Calculated properties

When V_Ga in α-gallium nitride (charge 0, spin 3/2, about C3v symmetry, nucleus: Ga with 4 N at 1.94 to 1.96 Å, 4.93 Å from the atom with the most spin) is calculated with DD-PBE0 on HSE06 geometries (remark: the isotropic part lacks core polarization), the isotropic ⁶⁹Ga hyperfine coupling a is -2.81 MHz and the axial ⁶⁹Ga hyperfine coupling b (A∥ = a + 2b) is -0.05 MHz.